We ran DD-PBE0 on nitrogen incorporated in place of oxygen in an amorphous oxide of In, Ga and Zn in the atomic ratio 1:3:2 (O position, pre-defect bond distances (Å): 1.84 (Ga), 1.98 (Zn), 2.01 (Ga), 2.16 (Zn)) (remark: a learned potential made the glass; not checked against measurements, and a related check on crystals missed; one site in one model) and found that its reaction energy of filling the O vacancy (negative if favourable) (from ½N2, charge 0 when empty and -1 when filled, Fermi level at the conduction band minimum) is -1.07 eV and its reaction energy of filling the O vacancy (negative if favourable) (from ½N2, charge +2 when empty and -1 when filled, Fermi level at the conduction band minimum) is -2.04 eV.